First-principles data

Q: What does rev-vdW-DF2 give for an ordered monolayer of the phosphonic acid C8H19O3P (R-PO(OH)2 → RPO3* + H2, R = octyl) on Au(111) (clean surface) (packing density 3.92 molecules/nm², 2 per supercell) (remark: this kind of calculation missed its lab check; such changes were mostly too negative; without the herringbone reconstruction)?
A: The work function shift ΔΦ on coating is 0.02 eV.